Simulation summary

crystal & space group & functional & bulk modulus K [GPa] \\
\hline
CsKSeS & #156 & MACE-MPA-0 (machine-learned potential) & 14 \\
CsNa2YCl6 & R3 & PET-OMAD-S (machine-learned potential) & 16 \\
W₂Co₃Al & #65 & GGA-PBEsol & 267 \\
Cd₂HgSeTe₂ & #5 & PET-OMAD-S (machine-learned potential) & 37 \\
AlGaN₂ & #8 & r²SCAN & 204 \\
MgCd₃SeTe₃ & #156 & GGA-PBEsol & 42 \\
Pt₂CuAl & #47 & r²SCAN & 217 \\
Rb4NaH5 & R-3m & GGA-PBEsol & 14 \\
CaCdH2O2F2 & Pm & DFT-LDA & 96 \\
TiIr₂Cu & #139 & GGA-PBEsol & 260 \\
MgHf₂Pt₂ & #71 & PET-OMat-S (machine-learned potential) & 146 \\
Al₂GaB₆ & #166 & HSE & 182 \\
Rh₃Ga & #221 & MACE-MPA-0 (machine-learned potential) & 225 \\
CdMg₃Se₃Te & #160 & GGA-PBEsol & 45 \\
RhPtNi₂Ge₂ & #99 & PET-OMat-S (machine-learned potential) & 187 \\
MgInGaTe₄ & #82 & r²SCAN & 27 \\
Mg₄ZnS₅ & #160 & PET-MAD-S 1.6 (machine-learned potential) & 61 \\
SrInGeH & P3m1 & MACE-MPA-0 (machine-learned potential) & 42 \\
CaLaS₂ & #123 & DFT-LDA & 82 \\
CsAg₂YCl₆ & #148 & SevenNet-l3i5 (machine-learned potential) & 13 \\
Ti₃Fe & #71 & GGA-PBEsol & 147 \\
Rb₃P & #194 & MACE-MPA-0 (machine-learned potential) & 14 \\
HgSbO2I & P21/m & GGA-PBEsol & 24 \\
BaMg₄Sn₂Si & #123 & HSE & 46 \\
ZrCu₂Ga & #194 & MACE-MPA-0 (machine-learned potential) & 131 \\
Ga₄PBiSb₂ & #160 & PET-MAD-S 1.6 (machine-learned potential) & 51 \\
Ga₃AlP₂Sb₂ & #160 & GGA-PBEsol & 63 \\
TaRu₂ & #187 & GGA-PBEsol & 278 \\
KCu₃O₂ & #3 & MACE-MPA-0 (machine-learned potential) & 49 \\
trirutile ZnTa₂O₆ & - & GGA-PBEsol & 200 \\
Al4GeSb2Te & I-42m & MACE-MPA-0 (machine-learned potential) & 52 \\
Al₆WO₁₂ & #148 & GGA-PBEsol & 228 \\